r²SCAN gives FeMnNbGe (space group F-43m, #216) a σ_abs/V for a small spherical nanoparticle in water at λ = 400–700 nm of 9.4 μm²/μm³ and a σ_abs/V for a small spherical nanoparticle in water at λ = 700–1350 nm of 4.3 μm²/μm³.
r²SCAN predicts that TiIrSn (space group F-43m) has a σ_abs/V for a small spherical nanoparticle in water at λ = 400–700 nm of 13 μm²/μm³ and a σ_abs/V for a small spherical nanoparticle in water at λ = 700–1350 nm of 2.9 μm²/μm³.
r²SCAN predicts that Al₂Ga₃Mg (space group Cmmm, #65) has a σ_abs/V for a small spherical nanoparticle in water at λ = 400–700 nm of 3.0 μm²/μm³ and a σ_abs/V for a small spherical nanoparticle in water at λ = 700–1350 nm of 1.2 μm²/μm³.
r²SCAN predicts that Ir₁₂Sr₂Si₇ (space group P-6, #174) has a σ_abs/V for a small spherical nanoparticle in water at λ = 400–700 nm of 13 μm²/μm³ and a σ_abs/V for a small spherical nanoparticle in water at λ = 700–1350 nm of 4.0 μm²/μm³.
r²SCAN gives Hf₂SbAs (space group P6₃/mmc, #194) a σ_abs/V for a small spherical nanoparticle in water at λ = 400–700 nm of 13 μm²/μm³ and a σ_abs/V for a small spherical nanoparticle in water at λ = 700–1350 nm of 5.9 μm²/μm³.
r²SCAN predicts that Nb3Rh2In3 (space group P-62m) has a σ_abs/V for a small spherical nanoparticle in water at λ = 400–700 nm of 12 μm²/μm³ and a σ_abs/V for a small spherical nanoparticle in water at λ = 700–1350 nm of 3.7 μm²/μm³.
r²SCAN predicts that In₃RuMgLa (space group Pmma, #51) has a σ_abs/V for a small spherical nanoparticle in water at λ = 400–700 nm of 14 μm²/μm³ and a σ_abs/V for a small spherical nanoparticle in water at λ = 700–1350 nm of 5.0 μm²/μm³.
r²SCAN predicts that Ga₂Pd₄Sr (space group P4₂/mnm, #136) has a σ_abs/V for a small spherical nanoparticle in water at λ = 400–700 nm of 20 μm²/μm³ and a σ_abs/V for a small spherical nanoparticle in water at λ = 700–1350 nm of 5.3 μm²/μm³.